Computed values

At the RS-DDH level, La3Cu3Sb4 (space group I-43d, no. 220) shows a theoretical largest eigenvalue gap in the neighborhood of the Fermi level of 0.424 eV and a theoretical gap between the highest occupied and lowest unoccupied levels of 0.424 eV.